Computed values

We ran r2SCAN+rVV10 on Na₂TlLaI₆ in R3, no. 146 and found that its NN Na–I separation is 3.15 angstrom, its NN La–I separation is 3.17 angstrom and its NN Tl–I separation is 3.39 angstrom.

When LaCo2Ni in R3m is calculated with r2SCAN meta-GGA, the nearest-neighbour Co–Co distance is 2.36 angstrom, the NN Co–Ni separation is 2.38 angstrom and the NN La–Co separation is 2.77 angstrom.